First-principles data

compound; symmetry; case; functional; remark; result
monoclinic P21/c ZrO2 doped with 6.25% Ge on the cation sites; -; in-plane cell vectors of the polar phase's (001) plane scaled by -3% biaxial strain, own orientation of lowest energy, one special quasi-random Zr30Ge2O64 cell; DFT-PBEsol; not checked against measurements; "direction-averaged clamped-strain static permittivity 19.6; clamped out-of-plane static dielectric constant with the long axis normal to the film and the 2-fold axis in-plane 16.5; ⟨ε_∞⟩ 5.31; smallest principal component of the clamped static dielectric tensor 16.4; middle eigenvalue of the static dielectric tensor at fixed strain 20.6; highest principal component of the static clamped-strain permittivity 21.9"
bare a-HfO2 slab; -; etch step Br2(g) → Br (on 1 Hf) + Br (on 2 Hf and 1 O) (Br2 breaking its Br-Br bond), periodic surface cell, 1.19 nm² in area; r2SCAN+rVV10; "not checked against measurements; a lower path may exist; one patch of a glass that a learned potential made"; "activation energy from the initial state 0.16 eV; energy of the TS referenced to the separated reactants -1.00 eV; E_a,rev 0.20 eV; effective barrier, defined as the largest rise from any state to a later state 0.16 eV"
TiSi2; No. 70; freestanding 0.64-nm-thick (001)-oriented thin film, a < b < c, 3 atomic layers thick, ordered N adlayer on the top surface at 5.1 atoms/nm²; RPBE on rescaled r2SCAN geometries; not checked against measurements; nitrogen adsorption energy ΔE_ads per adatom (referenced to ½ N2, negative if favorable, without zero-point correction) -1.10 eV
2H-WS2; P63/mmc; C on W's site, with the pure elements as reservoirs; r2SCAN+rVV10 with HSE06 band edges; not checked against measurements; "formation energy with the Fermi level at midgap 7.81 eV; ground-state defect charge for E_F − E_V = E_g/2 -1 e"
bare Ru(0001) surface; -; "Cl atom (in ClTi; bonded to Ti) of the adsorbed product of the step TiCl2* → TiCl* + Cl* (earlier: TiCl4 dissociates at its bond to Cl, then the fragment gives Cl to the face), coverage = 0.99/nm2"; RPBE ΔSCF on r2SCAN+rVV10 geometries; "its lab check passed, but had no case like this; the product may have lower forms; a charge-transfer final state, so the main line may lie higher"; Cl 2p3/2 core-electron binding energy (CEBE) from E_F on a scale anchored to one measured line 197.97 eV
*CH2C(CH)OH → *CH2C(CH)O + *H over Pt(111); -; -; r2SCAN+rVV10//rev-vdW-DF2; the same calculation in rev-vdW-DF2 missed its lab check; activation barrier relative to the adsorbed reactant 0.88 eV
the product complex of the gas-phase reaction Mo(N(CH3)2)4 + SiH3NHSiH3 → Mo(N(SiH3)2)(N(CH3)2)3 + HN(CH3)2; -; "singlet; second reactant: a molecular model of an imide bridge; surface modeled: silicon nitride"; PW6B95-D3(BJ)//ωB97X-D3(BJ); not checked against measurements; enthalpy minus the summed enthalpies of the isolated reactants, all at 298 K -36.9 kJ mol⁻¹
wurtzite-type Al0.67Sc0.33N(0001) capacitor with Ti-terminated TiN(111) electrodes at zero bias; -; 8 cation planes thick, ordered alloy with zigzag chains of the rarer cation, rock-salt TiN strained to fit the film, abrupt single-domain model, with 1/3 N removed for each outermost cation at its top interface, polarized toward the top interface, at the interface that the polarization points away from; r2SCAN+rVV10; "not checked against measurements; the electrode is strained by up to 5.6%"; "N_contacts/A for N(film)–Ti(electrode) 25.3 per nm²; minimum distance between N in the film and Ti in the electrode 2.25 Å; mean contact distance d(N_film–Ti_electrode) 2.31 Å; N_contacts/A for Al(film)–Ti(electrode) 14.5 per nm²; minimum distance between Al in the film and Ti in the electrode 2.63 Å; mean contact distance d(Al_film–Ti_electrode) 2.86 Å"
WC; No. 187; vacancy-assisted Mo migration, substituting for W, as a complex with a vacant W site; RPBE on r2SCAN geometries; not checked against measurements; solute–vacancy binding energy (positive = attractive) 0.05 eV
α-Al2O3; No. 167; S substitutional on O, net spin moment: 1 μB for charge +3, 0 μB for charge +2, metastable defect configuration for charge +2; DFT-HSE06; "it has rearranged away from the named sites; one charge is never the lowest (negative U); such energies were too low in their lab check"; "vertical emission energy for radiative capture of an electron by the defect in charge state +3 3.46 eV; vertical optical ionization energy, electron to the conduction band, initial charge state +2 8.07 eV; vertical excitation energy from the VBM to the defect level, initial charge state +3 4.66 eV"
F interstitial in amorphous In-Ga-O (In:Ga = 1:2); -; site where it relaxes to a fluoride ion in the -1 charge state, F coordinated to Ga (1.92 Å) and In (2.14 Å), Fermi level at the CBM, relative to ½F2; HSE06 (relaxed in HSE06); "a learned potential made the glass; not checked against measurements; one site in one model"; energy of formation for charge state -1 -3.43 eV
Si30C10O55H30 model of organosilicate glass (SiCOH) with a methyl-to-silicon ratio of 1:3; -; one Cl2 molecule, site of lowest insertion energy in one supercell, nearest atom of the unperturbed glass 2.51 Å from its center, tightest contact Cl–H 2.92 Å; r2SCAN on r2SCAN+rVV10 geometries; "not checked against measurements; the glass is a bond-switching model"; insertion energy (from the gas phase, negative when bound) -0.17 eV
hydroxylated bixbyite Y2O3(111) (3.1 bridging OH per nm²) with adsorbed NH3; -; intact molecule, surface coverage 0.52 nm^-2; r2SCAN+rVV10; a bond of the surface opens; "closest bonding distance of adsorbate N to surface Y 2.53 Å; shortest H-bond distance r(H···O), adsorbate N-H donor 1.88 Å; largest change in N-H bond length on adsorption 0.021 Å"
low-cristobalite SiO2(101) (single-silanol coverage: 4.9 nm⁻²); -; "band of the bend of CH bonded to two C and Ru (mixed with the C-C stretch of CH bonded to two C and Ru; the 3rd highest in wavenumber of 5 such; 2 modes per cell) at the reacting site after the step O-H* + Ru(EtCp)(dmpd) → O-Ru(EtCp)* + Hdmpd (dmpd = 2,4-dimethylpentadienyl), computational cell 1.6 nm² in area"; DFT-PBEsol; "not checked against measurements; the product may have lower forms"; infrared intensity per cell for polarization perpendicular to the surface 0.4 km/mol
a-InGaZnO (In:Ga:Zn = 10:1:1); -; O atom (bonded to 4 In at 2.11 to 2.24 Å), defect-free, melt-quenched sample 2; DFT-r2SCAN; "such values missed their lab check; a learned potential made the glass"; "¹⁷O quadrupole coupling constant (C_Q) 1.56 MHz; EFG asymmetry parameter η 0.50"
gas-phase dissociation InMe(NH2)2 → In(NH2)2 + CH3; -; -; ωB97M-V//ωB97X-D3(BJ); not checked against measurements; bond dissociation energy D_0 2.78 eV
a 2-atom Ru cluster on Si(100)-(2×1), with one NH2 and one H on each dimer, and every NH2 on the same side of the row; -; lowest form found, including any reaction with the surface; DFT-PBEsol; "the same calculation in r2SCAN+rVV10 missed its lab check; may include a change of the surface itself; an atom lies within the surface; it reacts with the surface, and a lower structure may well be missing"; island binding energy per atom with respect to well-separated adatoms (> 0 if bound) -0.04 eV
gaseous Si(nBu)F2; -; name: butyldifluorosilicon; PBE0-D3(BJ)//ωB97X-D3(BJ); this method's mean absolute error is over its lab check's limit; adiabatic electron affinity 1.48 eV
aqueous cleavage of the Si-H bond of Si(OSiH3)3-H (a cluster model of silicon's native oxide) by water; -; associative mechanism, in pure water, 3 extra water molecules treated explicitly; ωB97M-V/C-PCM//B3LYP-D4; this method missed its lab check; "complexation free energy at 25 °C (reactant complex minus separated reactants) 31.4 kJ mol⁻¹; Gibbs free energy of the first transition state (Si-O bond formation and 2 H transfers) relative to the separated reactants at 25 °C 98.7 kJ mol⁻¹; relative Gibbs energy of the intermediate adduct (25 °C, separated reactants taken as zero) 88.6 kJ mol⁻¹; ΔG‡ of TS2 (Si–H scission with H transfer, 25 °C) measured from the separated reactants 117.7 kJ mol⁻¹; G(product complex) − G(separated reactants) at 25 °C -68.2 kJ mol⁻¹"
conversion of the SiCl3OC(CH3)(CHC(CH3)(O)) adsorbate to acetylacetonate and SiCl3 adspecies at the Si-terminated (011) face of PtSi (Miller indices for a unit cell with b < a < c); -; acac: acetylacetonate; RPBE//rev-vdW-DF2; only an estimate, as no saddle converged; transition-state energy referenced to the vapour-phase reactant 0.35 eV
CoCp2 adsorbed on Ir(111), with a quarter layer of O in fcc hollows (2×2); -; intact molecule, surface coverage 0.98 nm^-2; r2SCAN+rVV10; not checked against measurements; E_ad (negative values indicate attraction to the surface) -1.88 eV
Ti; No. 194; vacancy-assisted Cu migration, substituting for Ti, as a complex with a vacant Ti site; optB86b-vdW on r2SCAN geometries; not checked against measurements; "barrier to migration parallel to the (001) plane 0.81 eV; upper limit on the migration energy for diffusion in all three dimensions 0.98 eV; energy of the highest solute–vacancy exchange transition state above the lowest-energy solute–vacancy pair 0.81 eV; solute–vacancy binding energy (positive = attractive) 0.07 eV"
formation of the TaCl2⁻ product ion from gas-phase TaCl2(NH2)⁻ by NH2 loss; -; -; ωB97M-V//ωB97X-D3(BJ); "not checked against measurements; a ground state's spin is unsure"; energy change on dissociation at 0 K 3.69 eV
Sr-Ti co-doped wurtzite AlN with 12.5% Sr and 12.5% Ti on the cation sites; -; stress-free, Al36Sr6Ti6N48 SQS supercell, one configuration; DFT-r2SCAN; -; "static dielectric constant in the c-plane, strain-clamped 10.31; static dielectric constant parallel to c at constant strain, ε_∥^S 11.96"